DFT results

crystal; system; theory; remark; result
the gas-phase dissociative ionization e⁻ + VMe3 → VMe2⁺ (rearranged) + CH3 + 2 e⁻; -; ωB97M-V//ωB97X-D3(BJ); not checked against measurements; thermodynamic threshold (T = 0 K) 8.74 eV
the reaction cyclo[CH(SiCl3)CHCHCHCH]* → (Cp)* + SiCl3* on Si-terminated PtSi(011) (axes b < a < c); -; rev-vdW-DF2; not checked against measurements; ΔE of reaction with adsorbates at infinite separation 0.00 eV
gaseous CoHCl; -; PBE0-D3(BJ); -; "permanent dipole moment 1.61 D; HOMO level -8.57 eV; calculated E_LUMO − E_HOMO 4.65 eV; zero-point correction 17.3 kJ mol⁻¹; standard absolute molar entropy, 298 K 258 J/(mol K); harmonic wavenumber of the strongest infrared band 1885 cm^-1"
free pair of neutral oxygen and fluorine atoms; lowest electronic state found, head-on collision, by centre-of-mass energy; scalar-relativistic LDA; not checked against measurements; distance of closest approach at 3000 eV 0.1464 Å
bare Cu(111); "reaction C5H4N* + H2O → pyridine + OH* at a full inhibitor layer of pyridine (bound by pyridine → C5H4N* + ½ H2; 4.7 per nm²), 1.48 nm² cell"; r²SCAN+rVV10; -; "QTAIM charge of the reacting C atom at the transition state 0.23 e; QTAIM charge of the reacting N atom at the transition state -1.29 e; QTAIM charge of the reacting O atom at the transition state -1.17 e; QTAIM charge of the reacting H atom at the transition state 0.49 e"
bare (111)-oriented aluminum surface; "O atom (in CO; bonded to C) of the adsorbed product of the step Mo(CO)6 → Mo(CO)5* + CO*, coverage 0.91 per nm²"; r²SCAN ΔSCF on r²SCAN+rVV10 geometries; "its lab check passed, but had no case like this; the product may have lower forms"; O 1s binding energy (referenced to the Fermi level, calibrated to one measured line) 532.68 eV
wurtzite AlN doped with Zr (6.25% of cation sites), charge-compensated by cation vacancies (2.08% of cation sites); (0001) film at +3% biaxial strain, one quasi-random Al44Zr3N48 cell; r²SCAN+rVV10; not checked against measurements; "a-axis lattice constant 3.243 Å; cell length c 4.841 Å"
COH(ads) → CO(ads) + H(ads) on RhAl(110) with mixed Al/Rh termination; -; RPBE//rev-vdW-DF2; not checked against measurements; ΔE of reaction with adsorbates at infinite separation -1.59 eV
amorphous In-Ga-Zn oxide (In:Ga:Zn = 1:4:1); O atom (bonded to 3 Ga at 1.82 to 1.99 Å), defect-free, quenched sample 1; r2SCAN; "such values missed their lab check; a learned potential made the glass"; "¹⁷O QCC (C_Q) 4.15 MHz; EFG asymmetry parameter η 0.70"
unsupported 8-cation-layer ZrO2 (011) slab cleaved from the monoclinic P21/c phase; with 4 H2O taken up on each face per 38 Å² cell; r²SCAN+rVV10; not checked against measurements; "ECoN in cation layer 1 from the surface (mean of both sides) 6.6; ECoN in cation layer 2 from the surface (mean of both sides) 6.7; ECoN in cation layer 3 from the surface (mean of both sides) 6.7; ECoN in cation layer 4 from the surface (mean of both sides) 6.7"
free pair of neutral zinc and bismuth atoms; lowest electronic state found, head-on collision, by centre-of-mass energy; scalar-relativistic Hartree-Fock; not checked against measurements; "distance of closest approach at 300 eV 0.928 Å; distance of closest approach at 1000 eV 0.683 Å; distance of closest approach at 3000 eV 0.502 Å"
gaseous (ethyldimethylamine)trihydridoaluminium (AlH3(NEtMe2)); Al atom (bonded to 3 H and N), isolated molecule; PBEsol ΔSCF on r²SCAN+rVV10 geometries; "its lab check passed, but lacked some of these elements; its calibration, in a metal, may not carry over"; Al 2p3/2 photoelectron peak position on a vacuum-referenced binding-energy scale calibrated with one experimental line 78.36 eV
amorphous ternary oxide containing indium and zinc in a mole ratio of 1 to 2; "Zn atom (bonded to 4 O; 2.65 Å from the defect) at interstitial H (charge -1; as H on metal; nearest metals Zn at 1.6 Å, In at 1.9 Å, Zn at 2.7 Å, Zn at 2.8 Å and Zn at 2.8 Å)"; r2SCAN; "not checked against measurements; a learned potential made the glass; the structure isn't a minimum in HSE06; usually not the lowest form at this charge; without the cell's charged background, about 0.2 eV higher per unit of positive charge; with the core hole its sign may differ"; "initial-state contribution to the Zn 1s binding energy shift from the average over Zn atoms in the defect-free film 0.09 eV; initial-state chemical shift of the Zn 1s XPS binding energy from the same atom's defect-free value 0.49 eV"
Sr-site-substituted SrTiO3 in the perovskite structure (1 Cd per 4 f.u.); stress-free, space group P1, pseudocubic axes a ≤ b ≤ c, single domain at 0 K and fixed strain; PBEsol; "the same calculation in r2SCAN+rVV10 missed its lab check; a very soft mode makes the permittivity uncertain along one axis; functionals disagree over twofold along one direction; functionals disagree on how polar it is; the cell is polar, so this may be a frozen ferroelectric's response; omits the quantum motion that keeps real SrTiO3 non-polar"; "Tr(ε_static)/3 1010; static dielectric constant along a 2770; static dielectric constant along b 120; static relative permittivity along the c axis 139"
beta-Si3N4; Si–vacancy complex (Si_N–V_N), on the N site with 3 Si neighbours at a mean 1.74 Å and the N site with 3 Si neighbours at a mean 1.74 Å, net spin 0 μB at charge 0 and 1 μB at charge -1, in a metastable form at charge 0; HISS; "one charge is never the lowest (negative U); such values missed their lab check"; "energy released on relaxing charge state 0 from the equilibrium geometry of charge state -1 to its own 0.80 eV; Huang–Rhys S of the final charge state 0 after a vertical transition at the geometry of charge state -1 19; effective phonon frequency ħΩ for charge state 0 in the 0/-1 configuration coordinate diagram 34 meV; energy released on relaxing charge state -1 from the equilibrium geometry of charge state 0 to its own 0.80 eV; Huang–Rhys S of the final charge state -1 after a vertical transition at the geometry of charge state 0 20; effective phonon frequency ħΩ for charge state -1 in the 0/-1 configuration coordinate diagram 32 meV"
the aqueous oxidation of the Ge-Si bond of GeH2(SiH3)-SiH3 (a cluster model of SiGe) by peracetic acid; 3 further explicit waters, etchant at 1 mol/L, one-step oxidation; r²SCAN-D4/SMD//B3LYP-D4; this method missed its lab check; "free energy of the pre-reaction complex with respect to the isolated reactants at 25 °C 24.2 kJ mol⁻¹; Gibbs energy of the transition state relative to the separated reactants (Ge-O forms, Si-O forms, Ge-Si breaks, O-O breaks and 2 H transfers, 25 °C) 70.9 kJ/mol; free energy of the product complex with respect to the isolated reactants at 25 °C -386.1 kJ mol⁻¹"